Simulation summary

HSE06+D3 run on AsCa2I in R-3m finished: calculated least direct gap = 2.46 eV, density = 4.02 g/cm³, energy above competing phases = -25 meV/atom
DFT (r2SCAN) run on H6PtRb2 in Fm-3m finished: formation energy = -0.47 eV/atom
DFT (r2SCAN) run on rubidium niobate in P4mm finished: magnetic moment = 0.00 μB/atom
r2SCAN+D4 run on BrCdI in P3m1 finished: magnetic moment = 0.00 μB/atom